First-principles data

- Sr2YCo2GaO7 in Ima2: DFT-HSE06 size of the largest magnetic moment inside any cobalt atomic sphere 2.50 μ_B
- FrVCl3 in P63/mmc: DFT-HSE06 size of the largest magnetic moment inside any vanadium atomic sphere 2.45 μ_B
- CaPd2F11 in I4/mcm: DFT-HSE06 size of the largest magnetic moment inside any palladium atomic sphere 0.19 μ_B, size of the largest magnetic moment inside any fluorine atomic sphere 0.12 μ_B
- Pb2MnAlO2(BO3)2 in P21/c: DFT-HSE06 size of the largest magnetic moment inside any manganese atomic sphere 3.29 μ_B
- RbAg2HfF8 in C2/m: DFT-HSE06 size of the largest magnetic moment inside any silver atomic sphere 0.30 μ_B, size of the largest magnetic moment inside any fluorine atomic sphere 0.15 μ_B
- CrNb2O6 in C2/c: DFT-HSE06 size of the largest magnetic moment inside any chromium atomic sphere 2.98 μ_B
- CaFeO2Cl in C2/m: DFT-HSE06 size of the largest magnetic moment inside any iron atomic sphere 3.86 μ_B, size of the largest magnetic moment inside any oxygen atomic sphere 0.11 μ_B
- LuNiO3 perovskite in P21/c: DFT-HSE06 size of the largest magnetic moment inside any nickel atomic sphere 1.57 μ_B [experiment: ordered moment 1.4 μB (monoclinic P21/n, for Ni, larger-moment Ni site, charge-ordered)]
- CoSb2O3I2 in P-1: DFT-HSE06 size of the largest magnetic moment inside any cobalt atomic sphere 2.52 μ_B
- SrGeMoO5 in C2/c: DFT-HSE06 size of the largest magnetic moment inside any molybdenum atomic sphere 1.05 μ_B
- Ba2CeReO6 in C2/m: DFT-HSE06 size of the largest magnetic moment inside any rhenium atomic sphere 1.36 μ_B
- YCr(BO3)2 in R-3: DFT-HSE06 size of the largest magnetic moment inside any chromium atomic sphere 2.50 μ_B